Computed values

the reaction Si2H6* → SiH3SiH2* + H* on Ni-terminated δ-Ni2Si(100) (axes b < a < c) precovered with 13.4 Si per nm² (1.05 nm² cell) was studied in rev-vdW-DF2 (remark: the surface itself rearranges), where its Si-H distance in the transition state (breaking bond) equals 1.82 Å, its magnitude of the transition state's imaginary frequency (rigid slab) equals 297 cm-1, its net Bader charge on the adsorbate in the transition state equals -0.35 e and its zero-point correction to the forward barrier equals -0.07 eV.